Fe₂MnNi(112̄0) (space group P3m1, no. 156), thickness t = 6.1 Å
functional: GGA-PBEsol
remark: doubtful
DOS near EF (about ±0.2 eV): 1.042 states/eV per atom
electron spin polarization in an energy window around EF: -23.72 %
largest local magnetic moment (spin contribution): 3.804 μB

AlB₂ (aluminium diboride) (space group P6/mmm, no. 191), (101̄1)-oriented surface, thickness t = 6.1 Å
functional: SCAN+rVV10
DOS near EF (about ±0.2 eV): 0.274 states/eV per atom

AuIn₄PdSr₂ (space group Amm2, no. 38)
functional: r2SCAN+SOC
DOS near EF (about ±0.2 eV): 0.383 states/eV per atom

Ir₂La₃PtSn₃(101̄0) (space group P6̄2m, no. 189), thickness t = 13.0 Å
functional: r2SCAN+SOC
DOS near EF (about ±0.2 eV): 0.534 states/eV per atom

Al₂Co₃Mo₃(101̄0) (space group R32, no. 155), thickness t = 6.0 Å
functional: r²SCAN
DOS near EF (about ±0.2 eV): 1.065 states/eV per atom

Cu2In (space group Cmcm), (001) surface, 6.4 Å film
functional: HSE
remark: doubtful
DOS near EF (about ±0.2 eV): 0.410 states/eV per atom

AlMoTaTi(110) (space group P4mm, no. 99), thickness t = 4.6 Å
functional: rev-vdW-DF2
DOS near EF (about ±0.2 eV): 1.198 states/eV per atom

Ca₄CuIr(001) (space group C2/c, no. 15), thickness t = 10.6 Å
functional: r2SCAN+D3(BJ)-ATM+SOC
DOS near EF (about ±0.2 eV): 0.632 states/eV per atom

C₄HfNbTi₂ (space group Cm, no. 8)
functional: GGA-PBEsol
DOS near EF (about ±0.2 eV): 0.244 states/eV per atom
VRH shear modulus G: 201.1 GPa
aggregate Young's modulus Y (VRH): 484.5 GPa
Voigt-Reuss-Hill Poisson ratio ν_VRH: 0.205
longitudinal acoustic velocity (polycrystalline average): 8.232 km s⁻¹
transverse acoustic velocity vT in polycrystalline form: 5.016 km s⁻¹

AuY, (100) thin film, t ≈ 11 Å, outermost Au atoms replaced with Co
functional: HSE
DOS near EF (about ±0.2 eV): 0.531 states/eV per atom
electron spin polarization in an energy window around EF: 6.55 %
largest local magnetic moment (spin contribution): 1.827 μB

Ir₂Rh₃ (space group P2₁/m, no. 11)
functional: HSE
DOS near EF (about ±0.2 eV): 0.868 states/eV per atom

HfSbTe(100) (space group Immm, no. 71), thickness t = 5.8 Å
functional: r2SCAN+rVV10
remark: doubtful
DOS near EF (about ±0.2 eV): 0.372 states/eV per atom